Within rev-vdW-DF2, the reaction HfCp2(NH)* → HfCp(NH)* + (Cp)* on Hf/N-terminated HfN(100) is found to have a TS Hf···C distance (bond cleavage) of 3.03 Å, a modulus of the imaginary harmonic frequency of the transition structure on a rigid slab of 86 cm^-1, a net atomic Bader charges summed over the adsorbate in the transition state of -0.94 e and a ZPVE correction to the forward barrier height of 0.04 eV.